At the OrbMol (a learned potential, on PBE0 structures) level, the decomposition of (H3C)3Si–OCF by loss of CO shows a reaction energy ΔE of -2.134 eV.
According to CCSD(T) (PySCF, basis: def2-TZVPD, threshold: 0.0001), the reaction of HF with the F2Si unit of an H-terminated Si3O3 ring has a reaction energy ΔE of -0.462 eV.